Simulation summary

Crystal  Space group  Case  Theory  Remark  Result
CsClF6  R-3m  +1% uniaxial strain parallel to [11-20]  HISS  -  calculated smallest direct gap 5.299 eV; strain energy 0.055 meV per atom; σ (uniaxial, tension positive) 0.089 GPa
In2Al4P3Bi3  P3m1  on the lattice of In2Al4P3Sb3  HISS+SOC  doubtful: the gap is so narrow that the bands may be crossed or inverted  calculated smallest direct gap 0.136 eV